Computed values

[DFT-r2SCAN] PbPSe3, sheet: mean in-plane Young's modulus of the sheet = 16.11 N/m